Computed values

r²SCAN+rVV10 run on BiCs4Na2P [P-6m2] finished: electron DOS mass m_de = 0.18 m_e, CB effective density of states at 300 K = 1.8e+18 cm⁻³, energy separation to the next conduction band = 1.39 eV, hole mass = 3.8 m_e, hole density-of-states effective mass = 7.0 m_e, effective density of states at the valence band edge at 300 K = 4.6e+20 cm⁻³